Computed values

## melt-quenched amorphous InGaZnO$_4$ (quench rate 270 K/ps), O atom (bonded to 1 Ga and 2 Zn; 3.07 Å from the defect) at interstitial H (charge +1; as a hydroxyl; nearest metals Zn at 2.6 Å, Ga at 2.7 Å, In at 2.7 Å, Zn at 2.7 Å and Zn at 2.8 Å)
LAK on r²SCAN geometries results
remark: such values missed their lab check; a learned potential made the glass
C_Q(¹⁷O): 4.85 MHz